DFT results

crystal & symmetry & method & remark & result \\
\hline
rhombohedral Al2InScO6(01-12) slab & No. 146 & r2SCAN meta-GGA & may be polar & surface energy per unit area 1.66 J m⁻² \\
orthorhombic indium sulfide (In2S3) & No. 60 & PBEsol, with faces that a learned potential relaxed and DFT didn't & - & 5 nm particle formation energy from slabs optimized with a machine learning potential rather than DFT -0.458 eV/atom \\
trigonal Sr7Na2O8 & No. 164 & HSE06 hybrid DFT & - & calculated VBM–CBM gap 4.32 eV \\
SrTe & F-43m & r2SCAN meta-GGA & - & net magnetic moment μ 0.00 Bohr magnetons per atom \\